Computed values

PBEsol run on MgIn2 (space group I4/mmm), wavelength: 633, thickness: 10 finished: yellowness b* = 0.00, chroma C* = 0.00, share of sunlight that a flat surface absorbs = 10 %, transmittance of daylight through a film 10 nm thick = 16 %, width of the hyperbolic range of photon energy = 0.00 eV, contrast of the reflectance between polarisations at 633 nm = 4 points